Simulation summary

monoclinic C28H20N2O2S2 (P21/c); r2SCAN+rVV10; theoretical band gap: 1.30 eV
monoclinic CCrMoSi2Y2 (Cm); HSE12+SOC; theoretical band gap: 0.00 eV
monoclinic Cu4PtRh3 (P2/m); optPBE-vdW; electronic density of states near the Fermi level (within about 0.2 eV): 0.865 states/eV per atom
NiAs-type SbTi (P63/mmc); DFT-PBEsol; electronic density of states near the Fermi level (within about 0.2 eV): 0.860 states/eV per atom